formula & space group & functional & atomic volume [A^3/atom] \\
\hline
TaPtCu2 & Pmmn, #59 & SevenNet-l3i5 (machine-learned potential) & 14.3 \\